Simulation summary

EuCuSF (P4/nmm) was studied in r2SCAN and HSE06, where its largest ω$_{LO}$ among the polar modes equals 397 1/cm.

Within r2SCAN and r2SCAN+rVV10, Ga2AlTe3 (C2/m) is found to have a largest ω$_{LO}$ among the polar modes of 373 1/cm.

BaGaSb (P3m1, no. 156) was studied in r2SCAN and r2SCAN+rVV10, where its largest ω$_{LO}$ among the polar modes equals 174 1/cm.

AgCO$_3$ (C2/c, no. 15) was studied in r2SCAN and HSE06, where its largest ω$_{LO}$ among the polar modes equals 1508 1/cm.

Within r²SCAN, Sr$_2$SeO$_5$ (I4mm, no. 107) is found to have a largest ω$_{LO}$ among the polar modes of 881 1/cm.

Within r2SCAN and r2SCAN+rVV10, Rb$_2$SnAs$_2$ (Ibam, no. 72) is found to have a largest ω$_{LO}$ among the polar modes of 234 1/cm.

Within r2SCAN+U and HSE06, CaFeSbO$_5$ (C2/c, no. 15) is found to have a largest ω$_{LO}$ among the polar modes of 812 1/cm.

BiMoF$_6$ (R$\bar{3}$, no. 148) was studied in r2SCAN+U and HSE06, where its largest ω$_{LO}$ among the polar modes equals 567 1/cm.